Ga2PI [R3m, No. 160] by rev-vdW-DF2 → density 4.376 g/cm3, mean NN distance 2.571 angstrom, unit-cell edge length a 3.949 angstrom, unit-cell parameter c 25.07 angstrom, mean bond length between the I site and its 3 nearest neighbours 2.897 angstrom
Heusler TiCo2Mn [Fm-3m] by DFT-PBE → density 7.362 g/cm3, mean NN distance 2.528 angstrom, unit-cell edge length a 5.839 angstrom, mean bond length between the Mn site and its 8 nearest neighbours 2.528 angstrom
zirconium vanadium nitride Zr2VN3 [Immm, No. 71] by DFT-PBEsol → density 7.012 g/cm3, mean NN distance 2.176 angstrom, unit-cell edge length a 3.130 angstrom, b 4.464 angstrom, unit-cell parameter c 9.338 angstrom, mean bond length between the V site and its 6 nearest neighbours 2.184 angstrom
AgNiAsCl [R3m, No. 160] by DFT-PBEsol → density 6.633 g/cm3, mean NN distance 2.391 angstrom, unit-cell edge length a 3.264 angstrom, unit-cell parameter c 22.55 angstrom, mean bond length between the As site and its 4 nearest neighbours 2.344 angstrom
TiTaRu4 [F-43m] by DFT-PBE → density 11.35 g/cm3, mean NN distance 2.680 angstrom, unit-cell edge length a 7.182 angstrom, mean bond length between the Ru site and its 6 nearest neighbours 2.539 angstrom
Hg2SSe [R-3m, No. 166] by DFT-PBE → density 9.221 g/cm3, mean NN distance 2.829 angstrom, unit-cell edge length a 4.020 angstrom, unit-cell parameter c 19.77 angstrom, mean bond length between the Hg site and its 6 nearest neighbours 2.847 angstrom
Ba2Co2OS2F2 [I4/mmm, No. 139] by DFT-PBEsol → density 5.618 g/cm3, mean NN distance 2.381 angstrom, unit-cell edge length a 4.002 angstrom, mean bond length between the Co site and its 2 nearest neighbours 2.001 angstrom
ScB3P4 [Amm2, No. 38] by rVV10 → density 2.381 g/cm3, mean NN distance 1.975 angstrom, unit-cell edge length a 3.329 angstrom, b 13.00 angstrom, unit-cell parameter c 12.97 angstrom, mean bond length between the Sc site and its 3 nearest neighbours 2.314 angstrom
CaTe (calcium telluride) [P6_3/mmc, No. 194] by DFT-PBEsol → density 3.606 g/cm3, mean NN distance 3.086 angstrom, unit-cell edge length a 5.346 angstrom, unit-cell parameter c 6.241 angstrom, mean bond length between the Ca site and its 4 nearest neighbours 3.095 angstrom; vs lab value: CaTe (B1, Fm-3m): density = 4.33 g/cm³
La3Ge2N3O4 [I-4m2] by DFT (r2SCAN) → density 7.270 g/cm3, mean NN distance 2.137 angstrom, unit-cell edge length a 3.807 angstrom, unit-cell parameter c 21.05 angstrom, mean bond length between the Ge site and its 5 nearest neighbours 1.909 angstrom
yttrium magnesium germanide YMgGe [Cmcm, No. 63] by DFT-PBE → density 4.555 g/cm3, mean NN distance 2.871 angstrom, unit-cell edge length a 4.230 angstrom, b 10.62 angstrom, unit-cell parameter c 6.030 angstrom, mean bond length between the Mg site and its 10 nearest neighbours 3.083 angstrom
AlTaO4 (aluminum tantalate) [Pnc2, No. 30] by DFT-PBEsol → density 7.454 g/cm3, mean NN distance 1.891 angstrom, unit-cell edge length a 4.840 angstrom, b 4.588 angstrom, unit-cell parameter c 5.457 angstrom, mean bond length between the Al site and its 6 nearest neighbours 1.933 angstrom; vs lab value: AlTaO4 (alumotantite, Pbcn): density = 7.47 g/cm³
ruthenium nickel silicide Ru3NiSi4 [Pm, No. 6] by DFT-PBEsol → density 7.595 g/cm3, mean NN distance 2.382 angstrom, unit-cell edge length a 5.630 angstrom, b 2.953 angstrom, unit-cell parameter c 6.237 angstrom, conventional unit cell angle β 90.04 deg
Pt4GeSi3 [Pm, No. 6] by DFT (LDA) → density 12.99 g/cm3, mean NN distance 2.414 angstrom, unit-cell edge length a 5.599 angstrom, b 3.610 angstrom, unit-cell parameter c 5.925 angstrom, conventional unit cell angle β 90.18 deg
Ni-Ag compound NiAg2 [Immm, No. 71] by DFT (r2SCAN) → density 10.18 g/cm3, mean NN distance 2.706 angstrom, unit-cell edge length a 2.797 angstrom, b 3.739 angstrom, unit-cell parameter c 8.562 angstrom, mean bond length between the Ag site and its 12 nearest neighbours 2.772 angstrom
In2NP [P3m1, No. 156] by DFT-PBEsol → density 5.662 g/cm3, mean NN distance 2.266 angstrom, unit-cell edge length a 3.819 angstrom, unit-cell parameter c 6.377 angstrom, average In-site bond length (first coordination sphere) 2.250 angstrom
gold scandium oxide AuScO3 [C2/c, No. 15] by DFT-PBE → density 7.210 g/cm3, mean NN distance 2.034 angstrom, unit-cell edge length a 3.979 angstrom, b 10.70 angstrom, unit-cell parameter c 6.536 angstrom, conventional unit cell angle β 106.3 deg
tungsten rhenium sulfide W3ReS8 [P-6m2, No. 187] by PBE+D3(BJ) → density 7.953 g/cm3, mean NN distance 2.404 angstrom, unit-cell edge length a 3.154 angstrom, unit-cell parameter c 24.10 angstrom, mean bond length between the W site and its 6 nearest neighbours 2.408 angstrom
Ti-Nb-Al compound TiNbAl4 [Amm2, No. 38] by DFT-PBE → density 4.281 g/cm3, mean NN distance 2.723 angstrom, unit-cell edge length a 3.982 angstrom, b 3.934 angstrom, unit-cell parameter c 12.32 angstrom, mean bond length between the Nb site and its 12 nearest neighbours 2.858 angstrom
SnHgSeTe [Pmm2, No. 25] by DFT-PBEsol → density 7.954 g/cm3, mean NN distance 2.838 angstrom, unit-cell edge length a 4.372 angstrom, b 5.730 angstrom, unit-cell parameter c 4.382 angstrom, mean bond length between the Hg site and its 4 nearest neighbours 2.864 angstrom
Fe-Co-Mn compound Fe3Co2Mn [P-3m1, No. 164] by DFT-PBEsol → density 8.526 g/cm3, mean NN distance 2.427 angstrom, unit-cell edge length a 3.968 angstrom, unit-cell parameter c 4.863 angstrom, mean bond length between the Mn site and its 14 nearest neighbours 2.591 angstrom
Sb4O4SeTe [C2/m, No. 12] by DFT-PBE → density 6.683 g/cm3, mean NN distance 2.309 angstrom, unit-cell edge length a 12.61 angstrom, b 3.843 angstrom, unit-cell parameter c 8.022 angstrom, conventional unit cell angle β 104.4 deg
SnO2 (tin dioxide) [C222_1, No. 20] by DFT-PBEsol → density 3.723 g/cm3, mean NN distance 1.931 angstrom, unit-cell edge length a 5.665 angstrom, b 9.795 angstrom, unit-cell parameter c 9.693 angstrom, mean bond length between the Sn site and its 4 nearest neighbours 1.940 angstrom; vs lab value: SnO2 (cassiterite, P42/mnm): density = 6.9 g/cm³ (average for mineral)
SnF2 (stannous fluoride) [P4_12_12, No. 92], initial structure: P212121 by DFT-PBE → density 4.470 g/cm3, mean NN distance 2.136 angstrom, unit-cell edge length a 5.246 angstrom, unit-cell parameter c 8.460 angstrom, minimum pair distance r_min around Sn sites 2.136 angstrom; vs lab value: SnF2 (monoclinic, C2/c): density = 4.87 g/cm³ (293 K)